Computed values

| Crystal | Functional | Minimum interfacial distance [angstrom] | Interface dipole potential step ΔV [eV] |
|---|---|---|---|
| NbC(100) [Fm-3m] deposited on CaO(100) [Fm-3m] | r²SCAN+rVV10 | 2.02 | 2.11 |
| Pt(111) [Fm-3m] deposited on KPrTe2(10-14) [R-3m] | r²SCAN+rVV10 | 2.65 | 2.02 |